Simulation summary

Within r2SCAN, Ba2RhZn3Sn4 (space group P-4m2) is found to have a ρλ along the worst axis of 46.2 ×10⁻¹⁶ Ω m². Within r2SCAN, Ca$_{2}$NiIr$_{2}$ (space group Immm, no. 71) is found to have a ρλ along the worst axis of 155 ×10⁻¹⁶ Ω m².